formula & space group & case & functional & remark & result \\
\hline
amorphous indium zinc oxide with an atomic In:Zn ratio of 1:1 & - & O atom (bonded to 2 In and 2 Zn; 2.77 Å from the defect) at an O vacancy with one H 2.2 Å away (charge -1; as H on metal; the missing O was bonded to 2 In and 1 Zn; the metals nearest to the vacant site are In at 1.6 Å, In at 1.8 Å, Zn at 2.3 Å, In at 3.2 Å and In at 3.3 Å) & HSE06 on r2SCAN geometries & such values missed their lab check; a learned potential made the glass; the structure isn't a minimum in HSE06; it may ionize in a larger cell; metals trap two of the electrons, and in HSE06 such forms are almost never as stable as charge +1 & electric quadrupole coupling constant C_Q of the O-17 nucleus 2.88 MHz \\
bixbyite indium sesquioxide & Ia3̄, cubic & Mg-on-In substitution next to a Zr-on-In substitution, in its lowest form at each charge & HSE & the supercell may bias an open shell's anisotropy; not checked against measurements & change in defect formation energy at -1.5% volumetric strain under hydrostatic deformation, charge state +1, Fermi level at the VBM -69 meV; change in defect formation energy at +1.5% volumetric strain under hydrostatic deformation, charge state +1, Fermi level at the VBM 61 meV; change in defect formation energy at -2% biaxial strain in the (001) plane, most favorable orientation, charge state +1, Fermi level at the VBM -176 meV; change in defect formation energy at +2% biaxial strain in the (001) plane, most favorable orientation, charge state +1, Fermi level at the VBM 43 meV; strain-induced shift in formation energy for the lowest-energy defect orientation, uniaxial stress along [110], -1% strain, q = +1, E_F = E_VBM -37 meV; strain-induced shift in formation energy for the lowest-energy defect orientation, uniaxial stress along [110], +1% strain, q = +1, E_F = E_VBM 0 meV \\
Si(100)(2×1) with two H atoms per dimer (one on each Si) & - & etch step H2O2(g) → H2O (near the surface, with no covalent bond to it) + O (on the site's neighbour Si and the site's own Si), with the surface's Si-Si (the named bond) parted (the first reaction of H2O2 near the Si-Si back bond of (*Si)2(*SiH)Si(OH)), 1.18 nm² cell & HSE06-D3(BJ)//r2SCAN+rVV10 & its k-points omit Γ, so the gap may be too wide & calculated E_g of the thin slab before reaction, surface states included 2.09 eV; highest occupied orbital energy of the initial slab on the absolute vacuum scale -5.39 eV; vacuum-referenced lowest unoccupied eigenvalue of the slab prior to the step -3.30 eV; calculated HOMO–LUMO gap of the thin slab at the transition state, including surface states 1.16 eV; calculated band gap of the thin slab with adsorbed products, including surface states 2.28 eV \\
alpha-aluminium oxide & - & Ga-on-Al substitution next to a Mg-on-Al substitution, charge +1, spin 1, about C1 symmetry, nucleus: O with 3 Al at 1.83 to 1.92 Å and 1 Mg at 1.96 Å, 4.24 Å from the atom with the most spin & DD-PBE0 on HSE06 geometries & - & ¹⁷O Fermi contact term -5.92 MHz; anisotropic part b of the ¹⁷O hyperfine interaction (A∥ = a_iso + 2b) -6.93 MHz; Voronoi spin population of the atom 0.075 electrons \\
α-cristobalite SiO2(101) with 2.4 OSiMe3 and 2.4 OH per nm² & - & Si atom (in a molecule with no bond to the surface; bonded to 4 O) of intact adsorbed Si(OEt)4, coverage 0.61 per nm² & HSE06 ΔSCF on r2SCAN+rVV10 geometries & its lab check passed, but had no case like this; one of several forms of this termination & Si 2p3/2 BE (vs. E_vac of the adsorbate-free surface, one-point calibration to experiment) 107.34 eV; Si 2p3/2 core-level shift with respect to the substrate line -0.53 eV \\
amorphous In-Ga-Zn oxide (In:Ga:Zn = 4:2:3) & - & Ga atom (neighbours O at 1.85, 1.94, 1.98 and 2.09 Å; H at 1.69 Å; nearest metal Zn at 2.82 Å; 1.69 Å from the defect) at an O vacancy holding one H (charge 0; as H on metal; the missing O was bonded to 2 In and 1 Zn; nearest metals Zn at 1.9 Å, In at 1.9 Å, In at 2.9 Å, In at 2.9 Å and Ga at 3.2 Å) & r²SCAN & a learned potential made the glass; this form is never the stable one in HSE06 & s-projected atomic spin population (PAW sphere) 0.014 electrons; p component of the local spin magnetization in the PAW sphere 0.020 electrons; d-orbital spin population in the atom's PAW sphere 0.007 electrons \\
one Xe atom on free-standing monolayer h-BN with a 13-atom hole (the three rings about one B) whose 9 rim atoms each carry one H & - & - & HSE06-D3(BJ) on r2SCAN+rVV10 geometries & r2SCAN+rVV10 missed its lab check on the few such cases measured & energy of physisorption (negative if energetically favourable) -0.246 eV \\
antiparallel bilayer of MoGe2N4 in AbBcBbA BaAcAaB stacking & - & sites lettered from the bottom, anions in capitals & optB86b-vdW & not checked against measurements & VBM relative to the vacuum level above -5.609 eV; vacuum-aligned CBM (top-side vacuum reference) -4.698 eV \\
a-In–Ga–Zn–O with cation ratio In:Ga:Zn = 1:4:1 & - & O atom (bonded to 3 Ga; to 4 Ga without the defect; 3.66 Å from the defect) at an O vacancy holding two H (charge +2; as one H on metal and a hydroxyl; the missing O was bonded to 1 In, 1 Ga and 1 Zn; nearest metals Ga at 2.0 Å, In at 2.2 Å, Zn at 2.2 Å, Ga at 3.2 Å and Ga at 3.8 Å) & r²SCAN & such values missed their lab check; a learned potential made the glass & electric quadrupole coupling constant C_Q of the O-17 nucleus 5.42 MHz; asymmetry parameter η of the electric field gradient tensor 0.49 \\
fourth intermediate in the aqueous cleavage of the Si-N bond of Si(NH2)F2-NHSiH3 (a cluster model of silicon nitride) by H2PO4⁻ & - & 3 further explicit waters, etchant at 1 mol/L, associative path; at this point: adduct & B3LYP-D4/C-PCM & - & Si-N bond distance (bond to the leaving group) 1.953 Å \\
the aqueous cleavage of the Ti-O bond of Ti(OSiH3)2(OH)-OSiH3 (a cluster model of a silicate of Ti) by HF with H3O⁺ & - & 3 further explicit waters, etchant at 1 mol/L, its parts already together, a path on which the metal first binds the new group & r2SCAN-D4/SMD//B3LYP-D4 & this method missed its lab check; includes the metal's uptake of water; the metal may hold too few waters; forms with a further bridge, which can be much lower, were left out & Gibbs free energy of association of the separated reactants into the reactant complex at 25 °C -4.2 kJ mol⁻¹; Gibbs free energy of the first transition state (Ti-F bond formation and H transfer) relative to the separated reactants at 25 °C 13.6 kJ mol⁻¹; Gibbs energy change at 25 °C from the separated reactants to the first intermediate (bond uncleaved, metal bearing a new group other than water) -18.8 kJ mol⁻¹; relative Gibbs energy ΔG of INT2 (bond uncleaved, incoming non-water group bound to the metal, 25 °C, separated reactants as zero) -23.5 kJ mol⁻¹; free energy at 25 °C of the third activated complex (cleavage of the Ti-O bond) with the separated reactants taken as zero 7.9 kJ mol⁻¹; relative Gibbs energy of the post-reaction complex (25 °C, separated reactants as zero) -24.3 kJ mol⁻¹ \\
Mg-doped Ge (Fd-3m, 6.8×10²⁰ cm⁻³, 1.56 at.% substitutional Mg) & - & periodic array of neutral dopants, at the undoped r2SCAN lattice, no spin-orbit coupling, conduction band edge taken at L & TASK on r2SCAN geometries & not checked against measurements & Fermi energy measured down from the top of the valence band in the dopant-free host with as many holes and a uniform neutralizing background 0.539 eV \\